crystal  symmetry  system  functional  remark  adsorption energy per H atom (against ½ H2, negative if bound, without zero-point energy) [eV]
CoSi  P213  free-standing 0.76 nm thick (111) film, 12 atomic layers, unlike faces with the top one Co-terminated and cut 0.71 Å above the next Si layer, with 3 H atoms/nm² adsorbed in an ordered layer on the top face  r2SCAN meta-GGA  not checked against measurements; magnetic here, unlike the bulk, perhaps spuriously  -0.42